{"compound": "SrMg2PtGe", "space_group": "I4mm", "method": "PET-OMat-S (machine-learned potential)", "lowest zone-center optical phonon frequency (negative if imaginary) [cm⁻¹]": 82.21}
{"compound": "VTaSi", "space_group": "P4/nmm", "method": "PET-OMAD-S (machine-learned potential)", "lowest zone-center optical phonon frequency (negative if imaginary) [cm⁻¹]": 124.9}
{"compound": "CaMg2PAs", "space_group": "P3m1", "method": "PBEsol", "lowest zone-center optical phonon frequency (negative if imaginary) [cm⁻¹]": 134.4, "mean electronic dielectric constant ε∞": 8.644, "mean κ_lat (T = 300 K) [W/(m K)]": 5.234, "κph(300 K) perpendicular to the c axis [W/(m K)]": 5.553, "κL along the c axis at 300 K [W/(m K)]": 4.598, "average lattice thermal conductivity of the isotopically pure crystal at 300 K [W/(m K)]": 5.303}
{"compound": "PbSn2S3", "space_group": "Immm", "method": "PBEsol", "lowest zone-center optical phonon frequency (negative if imaginary) [cm⁻¹]": -32.83}